KTlSiSe3 [C2/m] | r²SCAN+rVV10 shifted to the HSE06 gap | calculated excess of the optical onset over the energy gap 0.50 eV | direct absorption onset at α = 10 μm⁻¹ 3.15 eV | α at 589 nm (direct transitions only) 0.00 per μm | ideal solar cell efficiency for a 0.5 μm thick absorber with direct absorption only 4.9 %